| Crystal | Symmetry | Method | Result |
|---|---|---|---|
| hexagonal Co3 Ge2 Y1 | P6/mmm, no. 191 | DFT-r2SCAN | principal component of the electric field gradient at the yttrium site 2.62 ×10²¹ V/m²; asymmetry parameter of the electric field gradient at Y 0.00; principal component of the electric field gradient at the cobalt site -2.81 ×10²¹ V/m²; asymmetry parameter of the electric field gradient at Co 0.26; Co quadrupolar coupling constant CQ (absolute value) 28.5 MHz; highest NQR transition frequency for Co 6.08 MHz |
| rhombohedral Br8 Co2 Mn1 Rb1 | R-3, no. 148 | r²SCAN+U+rVV10 | cell volume per atom 28.9 Å^3/atom |